Calculated properties

hexagonal SrPt2Ag3 (P6/mmm, #191) by SevenNet-l3i5 (machine-learned potential) -> cell volume per atom 21.0 Å³/atom
tetragonal Al5P2AsN2 (I-4m2, #119) by PET-MAD-S 1.6 (machine-learned potential) -> lowest zone-center optical phonon frequency (negative if imaginary) 90.17 cm-1
rhombohedral MgCrBr6 (R-3, #148) by hybrid DFT (HSE06) -> formation energy from the elements -0.99 eV atom⁻¹
rhombohedral Rb2SnTeO6 (R3, #146) by DFT (r2SCAN) -> lowest zone-center optical phonon frequency (negative if imaginary) 95.49 cm-1, mean high-frequency relative permittivity 3.056, direction-averaged n(0) 1.748, birefringence Δn (ne − no) -0.138
monoclinic SnPtS2Se2 (C2/m, #12), uniaxially strained by +0.8% along [001] by r2SCAN+D3(BJ) -> strain-induced change in total energy 0.542 meV/atom, stress along the uniaxial loading direction (positive for tension) 0.975 GPa
monoclinic SnSi2Ge3 (Cm, #8), (001)-plane biaxial strain: +2% by GFN1-xTB (tight binding) -> strain-induced change in total energy 7.018 meV/atom, average in-plane stress (tensile positive) 2.255 GPa
monoclinic Pb2Ge3 (C2/m, #12), keeping the Sn2Ge3 lattice by hybrid DFT (HSE06) -> DOS within ~0.2 eV of EF 0.065 states/eV per atom
stannite-type CZGSe, (001)-plane biaxial strain: +1% by hybrid DFT (HSE06) -> theoretical energy band gap 0.85 eV [experimental value: unstrained Cu2ZnGeSe4 (tetragonal): band gap = 1.63 eV]